ordered Ge0.5Si0.5Se2 (I-4, #82) by HSE06 -> heat of formation -0.41 eV atom⁻¹
ScHf2B2N2 (R-3m, #166), spin-orbit: if heavy by the Boltzmann equation for a metal (on r2SCAN's electron-phonon coupling, with PBEsol's spin-orbit correction) -> phonon-limited electrical resistivity at 300 K (r2SCAN, including any spin-orbit correction) 10.86 μΩ·cm, phonon-limited resistivity along the most conductive direction at 300 K 8.86 μΩ·cm, maximum-to-minimum directional resistivity ratio 2.24, electron λ_mfp (300 K, r2SCAN, any SOC correction applied) 17.1 nm, τ_Drude (300 K, r2SCAN, SOC-corrected where applicable) 17.8 fs, electrical resistivity of a square nanowire 8 nm wide at 300 K (r2SCAN, with any SOC correction) 25.8 μΩ·cm
Mg8Pd9Sn8 (F-43m, #216) by r2SCAN -> cell volume per atom 20.1 Å³ per atom
NaPd3Tl5 (P6/mmm, #191) by r2SCAN -> heat of formation -0.17 eV atom⁻¹
CaTa3ON5 (P1, #1) by HSE06, of the electrons alone, at long wavelengths -> birefringence magnitude 0.200, refractive index 2.785
Tl4WO5 (I4, #79) by DD-r2SCANH with spin-orbit coupling -> calculated Eg 2.75 eV
Ta2CS2 (P-3m1) by r2SCAN, from the optical spectrum -> ħω_p (Drude) 4.17 eV
Na2NiO2 (I4/mmm, #139) by r2SCAN+U -> heat of formation -1.30 eV atom⁻¹
Tl2Pt3Sb2O12 (C2/m), temperature: 300 by r2SCAN+rVV10 -> largest principal value of the lattice thermal conductivity tensor at 300 K from r²SCAN with van der Waals interactions 56.4 W m⁻¹ K⁻¹, isotopically pure average lattice thermal conductivity at 300 K (r2SCAN, BTE) 35.43 W m⁻¹ K⁻¹, proportion of heat-carrying phonon scattering due to four-phonon interactions in an r2SCAN BTE calculation at 300 K 15.0 %, r2SCAN BTE mean free path Λ50 at 50% thermal conductivity accumulation at 300 K 142.6 nm, κL along a at 300 K (BTE, r2SCAN) 56.42 W m⁻¹ K⁻¹, lattice thermal conductivity along the b axis at 300 K (BTE, r2SCAN) 46.45 W m⁻¹ K⁻¹
LaBeSi (P6_3/mmc, #194), (10-12)-oriented surface by r2SCAN -> workfunction 3.24 eV
Y6Bi5Te7 (C222, #21), (0 1 0)-oriented surface by r2SCAN+rVV10 -> workfunction 4.32 eV
CaMgMn2O4 (Cmmm, #65) by r2SCAN -> G 82 GPa, Young's modulus 209 GPa